DFT results

CH$_3$NH* on tetragonal MoSi$_2$(110) (Mo/Si termination); RPBE//rev-vdW-DF2 (remark: the same calculation in rev-vdW-DF2 missed its lab check); E$_f$ [CH$_4$(g)/NH$_3$(g)/H$_2$(g) reference] 0.87 eV
amorphous In-Ga-Zn oxide (In:Ga:Zn = 5:1:6), O atom (bonded to 3 In; 2.35 Å from the defect) at interstitial H (charge -1; as a hydroxyl; nearest metals Zn at 2.4 Å, Zn at 2.4 Å, In at 2.6 Å, In at 2.7 Å and Ga at 3.1 Å); r²SCAN (remark: not checked against measurements; a learned potential made the glass; it may ionize in a larger cell; metals trap two of the electrons, and in HSE06 such forms are almost never as stable as charge +1; without the cell's charged background, about 0.2 eV higher per unit of positive charge; with the core hole its sign may differ); initial-state O 1s core-level shift (CLS) from the mean O binding energy in the defect-free film -0.36 eV; initial-state contribution to the O 1s binding energy shift, referenced to the same atom with no defect present 0.05 eV
crystalline NiF$_2$ [P42/mnm], etch reaction NiF2(s) + C2H6(g) → NiF(C2H5)(g) + HF(g); HSE06-D3(BJ)//r2SCAN+rVV10 (remark: only r2SCAN+rVV10 has a lab check's verdict; another spin state is close in energy); overall reaction energy, normalised to the number of atoms removed 4.70 eV
ferroelectric orthorhombic HfO$_2$, $\mathrm{La_{Hf}}$ center, charge +2, spin 3/2, about C1 symmetry, nucleus: Hf with 7 O at 2.01 to 2.21 Å, 2.19 Å from the atom with the most spin; r2SCAN on HSE06 geometries (remark: a lower, rearranged state exists; the ground state is unsure; the defect's images may have set the spin's place; the electron may be partly the host's own; the isotropic part lacks core polarization); ¹⁷⁷Hf isotropic hyperfine parameter a$_{iso}$ -9.87 MHz; ¹⁷⁷Hf anisotropic hyperfine parameter b (A∥ = a + 2b) -0.22 MHz
NH$_2$/Ru(10$\bar{1}$5) with 1.8 preadsorbed C6H5C2H5 per nm², 1.69 nm² cell, PhEt: ethylbenzene; r2SCAN+rVV10//rev-vdW-DF2 (remark: the same calculation in rev-vdW-DF2 missed its lab check on clean surfaces); energy of formation from NH$_3$(g) and H$_2$(g) -1.14 eV
N diffusion along the (10$\bar{1}$1)[1$\bar{2}$10] symmetric tilt grain boundary in hcp Ti; GGA-PBEsol (remark: the same calculation in r2SCAN missed its lab check); solute segregation energy from the preferred site in bulk titanium (negative for binding) -0.04 eV
aqueous oxalic acid attack on the Zn-O bond joining Zn(OH)(H$_2$O)$_2$ and OZn(OH)(H$_2$O)$_2$ in a cluster model of an In/Ga/Zn/Sn oxide like IGZO or ITO, 1 M etchant, 3 more waters treated explicitly, bond from the metal to the incoming group forms first; PBE0-D3(BJ)/SMD//B3LYP-D4 (remark: this method missed its lab check; no saddle was found, so a constrained structure stands in for it; includes the metal's uptake of water; the metal may hold too few waters; forms with a further bridge, which can be much lower, were left out); relative free energy of TS2 at 25 °C (Zn-O bond formation, separated reactants taken as zero) -77.7 kJ mol⁻¹
6-cation-layer free-standing (0001) slab of hexagonal wurtzite GaN (P63mc), 2×2 supercell, 2 NH$_2$⁻ adsorbed on the positive surface and as many H⁺ on the negative surface per 35 Å² cell; r2SCAN+rVV10 (remark: not checked against measurements); effective coordination number in cation layer 1, counted from the positively polarized surface 3.7; effective coordination number in cation layer 2, counted from the positively polarized surface 3.8; effective coordination number in cation layer 3, counted from the positively polarized surface 3.9; effective coordination number in cation layer 4, counted from the positively polarized surface 3.9; effective coordination number in cation layer 5, counted from the positively polarized surface 3.9; effective coordination number in cation layer 6, counted from the positively polarized surface 3.8
3C-SiC [F$\bar{4}$3m], $\mathrm{Al_{Si}}$–$\mathrm{Al_{Si}}$, charge-state-specific ground-state geometry; HSE (remark: not checked against measurements); ΔE^f (q = 0, hydrostatic, ΔV/V$_0$ = -1.5%) 159 meV; ΔE^f (q = 0, hydrostatic, ΔV/V$_0$ = +1.5%) -158 meV; ΔE$_f$ at -2% biaxial strain in the (001) plane, lowest-energy defect orientation, q = 0 63 meV; ΔE$_f$ at +2% biaxial strain in the (001) plane, lowest-energy defect orientation, q = 0 -424 meV; formation enthalpy change of the defect in charge state 0 with uniaxial loading along [110] to -1% strain, preferred orientation -55 meV; formation enthalpy change of the defect in charge state 0 with uniaxial loading along [110] to +1% strain, preferred orientation -117 meV
amorphous Ti$_{35}$Al$_{15}$N$_{50}$ with one Ti atom replaced by Sb, average over sites; PBEsol on r2SCAN geometries (remark: not checked against measurements; a learned potential made the glass; some hops don't start from their lowest state; only 1 site gave a value; sites were chosen for an easy hop of the host's atom); binding energy to a neighboring Ti vacancy (positive = attractive) 0.33 eV; Q − Q$_{self}$ for the vacancy hop, with Ti as the self-diffusing atom (barrier difference less binding) -0.68 eV
a Si vacancy near the interface of nitrided SiO2 on the polar faces of 4H-SiC, 1.3 Å into the 4H-SiC from interface 2, the C face, (000-1), of 4H-SiC against nitrided SiO2, at a site bonded to 2 C + 2 N; HSE (remark: one site in one model; the defect moves or rebonds away from this site; includes a wider rearrangement of the stack; not converged with the cell's size; this method missed its lab check; includes rebonding); ΔQ (+2/0) 13.8 amu^½ Å
beta-Si$_3$N$_4$ [P6$_3$/m], $\mathrm{Vac_{N}}$–$\mathrm{C_{Si}}$, N site, CN = 3 (Si), d$_{avg}$ = 1.74 Å, M = 0 μB (q = -1), 1 μB (q = -2), metastable at q = -1; r²SCAN (remark: this method missed its lab check); (-1/-2) level relative to the valence band maximum 3.15 eV; (-1/-2) level's depth below the conduction band minimum 1.84 eV
melt-quenched amorphous InGaZnO$_4$ (quench rate 3 K/ps), In atom (bonded to 6 O; 2.71 Å from the defect) at interstitial H (charge -1; as a hydroxyl; nearest metals Zn at 2.5 Å, In at 2.6 Å, In at 2.7 Å, In at 2.7 Å and In at 2.7 Å); r²SCAN (remark: not checked against measurements; a learned potential made the glass; metals trap two of the electrons, and in HSE06 such forms are almost never as stable as charge +1; includes a lasting rearrangement of the glass; without the cell's charged background, about 0.2 eV higher per unit of positive charge; with the core hole its sign may differ); initial-state In 1s core-level shift (CLS) from the mean In binding energy in the defect-free film -0.22 eV; initial-state contribution to the In 1s binding energy shift, referenced to the same atom with no defect present 0.31 eV
C_O + H near the interface of amorphous Al$_2$O$_3$ on amorphous InGaZn$_4$O$_7$, 0.3 Å into the a-Al$_2$O$_3$ from interface 1; HSE (remark: one site in one model; includes a wider rearrangement of the stack; not checked against measurements); hydrogen binding energy with respect to interstitial H 6.9 Å into amorphous InGaZn$_4$O$_7$ (positive = bound), Fermi level at the conduction-band minimum of amorphous InGaZn$_4$O$_7$ 0.01 eV
a-In-Ga-O (cation ratio In:Ga = 2:1), O atom (neighbours Ga at 1.88 Å (which has 4 O), In at 2.09 Å (5 O), In at 2.13 Å (5 O); 2.59 Å from the defect) at an O vacancy (charge +2; the missing O was bonded to 4 In; nearest metals In at 2.1 Å, In at 2.2 Å, In at 2.4 Å, In at 2.7 Å and In at 3.2 Å); HSE06 ΔSCF on r2SCAN geometries (remark: not checked against measurements; a learned potential made the glass; without the cell's charged background, about 0.2 eV higher per unit of positive charge); O 1s XPS binding energy shift vs. the mean over O atoms in the defect-free film 0.36 eV
zincite (ZnO), $\mathrm{Vac_{O}}$–$\mathrm{Ga_{Zn}}$, M$_{tot}$ = 1 μ_B at q = +2, M$_{tot}$ = 0 μ_B at q = +1; r²SCAN (remark: one charge is never the lowest (negative U); the pair isn't bound at some charges; one charge would lose its carrier to a band; such values missed their lab check); effective phonon energy at charge +2, +2/+1 configuration coordinate 12 meV; Franck–Condon relaxation energy in charge state +1 after a vertical transition from charge state +2 0.99 eV; dimensionless Huang–Rhys coupling constant S for the defect relaxing in charge state +1 from its charge +2 geometry 50; effective phonon energy at charge +1, +2/+1 configuration coordinate 17 meV